Nb4N3 (I4/mmm), osmium dopant on a nitrogen site, most favorable crystallographically distinct site, rich conditions limited only by the pure elements or spontaneous vacancies, no other intermetallics or compounds included by PBEsol on r²SCAN geometries (remark: not checked against measurements) -> dissolution energy of Os from bulk Os (Nb-rich) 5.75 eV, dissolution energy of Os from bulk Os (N-rich) 8.47 eV